{"formula": "otherwise H-terminated Si(110)", "case": "reaction NH3(g) → NH2* + H* (dissociative adsorption) at two bonded surface atoms (bare Si and bare Si), 1.25 nm² supercell", "xc": "r2SCAN+rVV10", "remark": "this method missed its lab check on barriers", "activation barrier relative to the adsorbed state [eV]": 1.02, "ΔE‡ measured from the infinitely separated reactants [eV]": -0.55, "reverse activation barrier E_a(rev) [eV]": 1.95}
{"formula": "amorphous SiO2 substrate (OH density 4.1/nm²) after the Ru(tmm)(CO)3 precursor chemisorbs on O-H* without ligand loss to give O-Ru(CO)3(tmm·H)*", "case": "reaction Ru(CO)3(tmm·H)* + H2 → RuH(CO)3* + tmm·H2, surface cell area 1.45 nm²", "xc": "ωB97M-V//r2SCAN+rVV10", "remark": "not checked against measurements; one patch of a glass that a learned potential made; the slab has a lower form", "activation energy from the adsorbed state [eV]": 1.23, "transition-state level, with the zero of energy at the separated reactants [eV]": 1.12, "ΔE, separated reactants → adsorbed products [eV]": 0.26, "reaction energy between isolated reactants and isolated products [eV]": 0.77, "overall energy change from isolated reactants to isolated products (with annealing of the surface) [eV]": 0.23, "by-product desorption energy [eV]": 0.51}
{"formula": "β-Si3N4(0001) with 6.0 OH and 6.0 NH per nm², carrying the product of O-H* + Ru(tmm)(CO)3 → O-Ru(CO)3(tmm·H)*", "case": "reaction Ru(CO)3(tmm·H)* + H2 → RuH(CO)3* + tmm·H2, surface cell area 1.50 nm²", "xc": "optB88-vdW//r2SCAN+rVV10", "remark": "not checked against measurements; the slab has a lower form", "activation energy from the adsorbed state [eV]": 1.30, "transition-state level, with the zero of energy at the separated reactants [eV]": 1.19, "ΔE, separated reactants → adsorbed products [eV]": -0.68, "reaction energy between isolated reactants and isolated products [eV]": 0.64, "by-product desorption energy [eV]": 1.32}
{"formula": "chlorine-terminated Si(001)-2×1 surface", "case": "reaction H2(g) + Cl* → H* + HCl(g) (exchange with a surface group; the two bonds swap partners) at a surface Ge atom next to Ge, 2.36 nm² supercell", "xc": "HSE06-D3(BJ)//r2SCAN+rVV10", "remark": "not checked against measurements", "activation barrier relative to the adsorbed state [eV]": 1.81, "ΔE‡ measured from the infinitely separated reactants [eV]": 1.76, "E_b,rev referenced to the adsorbed products [eV]": 1.49}